Compound, Case, Functional, Remark, Result
6-atom Pd cluster on TiN(111) terminated by a complete NH layer at the positions of the next N layer, "lowest-energy geometry found, no chemical reaction with the support", r²SCAN+rVV10, this method missed its lab check; this method wrongly makes the bulk metal magnetic; an idealized termination, energy per atom relative to the bulk metal 1.81 eV
"4-atom Ir cluster on CH3-terminated Si(111), with one CH3 per top-layer Si atom", "lowest-energy geometry found, no chemical reaction with the support", r²SCAN+rVV10, this method missed its lab check, energy per atom relative to the bulk metal 3.91 eV; binding energy per atom against free atoms (positive if bound) 3.67 eV
cluster of 5 ruthenium atoms on the (101) face of α-cristobalite SiO2 bearing 4.9 NH2 groups per square nanometer, "lowest-energy geometry found, no chemical reaction with the support", DFT (PBEsol), "the same calculation in r2SCAN+rVV10 missed its lab check; may include a change of the surface itself; a cluster changed between flat and heaped in this method; the surface is metastable, as it has a lower form", energy per atom relative to the bulk metal 3.24 eV; binding energy per atom against free atoms (positive if bound) 4.53 eV